## Cu2GeTe3 (Cc)
PBEsol results
density of electronic states g(E) within roughly 0.4 eV on either side of the Fermi level: 0.245 states/eV per atom

## Ca2In (Pnma), +2% equibiaxial strain in (001)
r2SCAN results
density of electronic states g(E) within roughly 0.4 eV on either side of the Fermi level: 0.711 states/eV per atom
strain energy: 4.310 meV atom⁻¹
mean in-plane stress σ_∥ (positive = tensile): 1.036 GPa